First-principles data

Task: estimate the r²SCAN result for Pd6AuBi (P4/mmm).
Answer: electric field gradient (EFG) Vzz at gold nuclei -2.00 ×10²¹ V/m², Au quadrupolar asymmetry parameter ηQ 0.00, magnitude of the Au quadrupole coupling constant 26.4 MHz, frequency of the uppermost Au NQR line 13.2 MHz and electric field gradient (EFG) Vzz at bismuth nuclei -0.23 ×10²¹ V/m²